crystal & symmetry & functional & result \\
\hline
Ni7CoFe4 & P-1, no. 2 & r2SCAN meta-GGA & electrons per atom (filled shells, Fe 3d) 6.7; band centre from the Fermi level (filled shells, Fe 3d) -3.30 eV; electrons per atom (filled shells, Co 3d) 7.7; band centre from the Fermi level (filled shells, Co 3d) -2.88 eV; electrons per atom (filled shells, Ni 3d) 8.8; band centre from the Fermi level (filled shells, Ni 3d) -2.38 eV \\
AlNiCoHf & F-43m, no. 216 & r2SCAN meta-GGA & electrons per atom (filled shells, Hf 5d) 3.3; band centre from the Fermi level (filled shells, Hf 5d) -2.95 eV; electrons per atom (filled shells, Co 3d) 7.8; band centre from the Fermi level (filled shells, Co 3d) -2.43 eV; electrons per atom (filled shells, Ni 3d) 8.8; band centre from the Fermi level (filled shells, Ni 3d) -2.75 eV \\
SnTiScC & P-3m1, no. 164 & r2SCAN meta-GGA & electrons per atom (filled shells, Sc 3d) 1.8; band centre from the Fermi level (filled shells, Sc 3d) -2.39 eV; electrons per atom (filled shells, Ti 3d) 2.8; band centre from the Fermi level (filled shells, Ti 3d) -2.47 eV; electrons per atom (filled shells, Sn 5s) 1.5; band centre from the Fermi level (filled shells, Sn 5s) -7.44 eV \\
Sn2AuY2 & C2/m, no. 12 & r2SCAN meta-GGA & electrons per atom (filled shells, Y 4d) 2.1; band centre from the Fermi level (filled shells, Y 4d) -2.12 eV; electrons per atom (filled shells, Au 5d) 9.6; band centre from the Fermi level (filled shells, Au 5d) -5.30 eV; electrons per atom (filled shells, Sn 5s) 1.4; band centre from the Fermi level (filled shells, Sn 5s) -7.83 eV \\
SnZnO3 & R-3c, no. 167 & r2SCAN meta-GGA & electrons per atom (filled shells, Zn 3d) 9.9; band centre from the valence band top (filled shells, Zn 3d) -4.38 eV; electrons per atom (filled shells, Sn 5s) 0.6; band centre from the valence band top (filled shells, Sn 5s) -6.57 eV; electrons per atom (filled shells, Sn 5p) 0.9; band centre from the valence band top (filled shells, Sn 5p) -4.02 eV \\
In5Fe2Hf4 & P2/m, no. 10 & r2SCAN meta-GGA & electrons per atom (filled shells, In 5p) 2.2; band centre from the Fermi level (filled shells, In 5p) -3.05 eV \\
NaUO6As & P-1, no. 2 & r2SCAN meta-GGA & electrons per atom (filled shells, U 6d) 1.7; band centre from the valence band top (filled shells, U 6d) -3.20 eV; electrons per atom (filled shells, U 5f) 2.6; band centre from the valence band top (filled shells, U 5f) -1.68 eV; electrons per atom (filled shells, As 4s) 0.6; band centre from the valence band top (filled shells, As 4s) -8.21 eV \\
Ag4Zn2Al3 & C2/m & r2SCAN meta-GGA & electrons per atom (filled shells, Ag 4d) 9.8; band centre from the Fermi level (filled shells, Ag 4d) -5.72 eV; electrons per atom (filled shells, Zn 3d) 10; band centre from the Fermi level (filled shells, Zn 3d) -7.80 eV; electrons per atom (filled shells, Al 3p) 2.8; band centre from the Fermi level (filled shells, Al 3p) -3.75 eV \\